First-principles data

With r2SCAN (on a learned potential's structures, which DFT didn't relax again where its forces were small, with any size correction from that potential's own relaxations), we obtain for cubic Pb4OF6 [P-43m, cubic] (ion: F, by: vacancy, directions: 3) a migration barrier Em for 3D F diffusion by the vacancy mechanism of 0.38 eV.